First-principles data

compound, system, method, remark, K 2p core-level shift with respect to the potassium interstitial in the +1 charge state [eV], K 2p initial-state CLS vs. K_i (q = +1) [eV], K 2p XPS shift due to final-state effects (referenced to interstitial potassium in the +1 charge state) [eV]
α-quartz silicon(IV) oxide, "silicon-site zirconium complexed with potassium in an interstitial position, charge +1, atom: K with 8 O at 2.43 to 2.96 Å and 5 Si at 2.99 to 3.13 Å, part of the defect", r²SCAN ΔSCF, "such values missed their lab check, which had only other elements", -0.11, -0.07, -0.04